Computed values

GaAsP2, sheet, +1.5% uniaxial strain along the shortest lattice vector, other dimensions fixed
functional: PBEsol
remark: doubtful
electron affinity (EA): 5.2 eV